We ran HSE06 on a germanium monovacancy near the interface of HfO2 with the (001) face of germanium (4.7 Å into the Ge from interface 1, the upper (001) face of Ge against HfO2, at a site bonded to 4 Ge) (remark: one site in one model) and found that its spin-only total magnetic moment of the supercell, charge state -4 is 0.00 μ_B and its closest Ge–Ge distance across the vacancy at charge -4 is 2.97 angstrom.
We ran PBEsol ΔSCF on r2SCAN+rVV10 geometries on an N atom (in C8H26HfN4; bonded to H, 2 C and Hf; donating an H bond to O; one of 2 alike) of reacted Hf(NMe2)4 (turned into C8H26HfN4 (with H2 from the slab, on O)) on amorphous Ta2O5 with 4.7 OH per nm² (coverage 0.79 per nm²) (remark: its lab check passed, but had no case like this; one small patch, and a learned potential made the glass; the surface is metastable, as it has a lower form; other products may be lower) and found that its binding energy E_b of the nitrogen 1s level with respect to the vacuum level of the surface without adsorbates (calibrated to one measured line) is 404.84 eV.
When S replacing C neighboring vanadium replacing Si in 4H-silicon carbide (4H polytype, charge +1, spin 1, on the quasi-cubic site of C and the quasi-cubic site of Si, about C3v symmetry, nucleus: Si with 4 C at 1.84 to 1.90 Å, 3.16 Å from the atom with the most spin, mean of 6 alike) is calculated with PBEsol on HSE06 geometries (remark: the isotropic part lacks core polarization), the isotropic hyperfine constant a(²⁹Si) is -6.34 MHz and the b(²⁹Si) (A∥ = a + 2b) is -0.51 MHz.
We ran r2SCAN+rVV10 on the reaction O-AlEt2* + H2 → O-AlHEt* + C2H6 (co-reactant's ligand exchange; following O-H* + AlEt3 → O-AlEt2* + C2H6; the grafted Al is bonded to one O and one OH of the surface) on α-cristobalite SiO2(101) with a single-silanol density of 4.9 nm⁻² (1.63 nm² cell) and found that its post-reaction HOMO level of the slab relative to E_vac (any gaseous by-product removed) is -6.44 eV, its energy of the slab's lowest unoccupied state relative to the vacuum level after reaction and removal of any gas-phase product is -1.70 eV and its shift in the cell's dipole toward the vacuum after the step and purge of any gaseous product, referenced to the pre-step surface is -0.08 e Å.